Task: estimate the DFT (PBEsol) result for the point defect Hf_Y (site 2 of 3) in O6ScY3 (space group R3) (1 out of 9).
Answer: unit-cell parameter a 5.617 angstrom, lattice parameter c 14.57 angstrom, mean dopant-site bond length (CN = 6) 2.115 angstrom and relative change in mean atomic volume -1.463 %